First-principles data

When a free-standing 0.51 nm thick (111) film of cobalt monosilicide (CoSi) in No. 198 (thickness: 8 atomic layers, faces: nonequivalent, top termination: Co, cut 0.71 Å above the next Si layer, T: 300 K, current direction: [10-1], projection: atomic spheres) is calculated with DFT-r2SCAN (remark: a lower magnetic state may have been missed; magnetic here, unlike the bulk, perhaps spuriously; functionals differ widely on its moments), the layer-resolved ballistic conductance fraction (layer 1 from the top, Co plane) is 23.7 %, the layer-resolved ballistic conductance fraction (layer 2 from the top, Si plane) is 5.7 %, the layer-resolved ballistic conductance fraction (layer 3 from the top, Co plane) is 20.4 %, the layer-resolved ballistic conductance fraction (layer 4 from the top, Si plane) is 1.4 %, the layer-resolved ballistic conductance fraction (layer 5 from the top, Co plane) is 7.9 % and the layer-resolved ballistic conductance fraction (layer 6 from the top, Si plane) is 4.3 %.

We ran r2SCAN+rVV10 on the band of the Ta-O stretch of OH bonded to Ta (the higher in wavenumber of 2 such; 3 modes per cell) on amorphous Ta2O5 surface with 4.7 OH groups per nm² (A_cell = 1.3 nm²) (remark: such values missed their lab check in r2SCAN+rVV10; one small patch, and a learned potential made the glass) and found that its harmonic wavenumber of the lowest mode in the band is 669 1/cm, its highest harmonic normal-mode frequency within the band is 728 1/cm, its harmonic vibrational wavenumber for light polarised along the surface normal is 708 1/cm and its harmonic vibrational frequency (E ∥ surface) is 689 1/cm.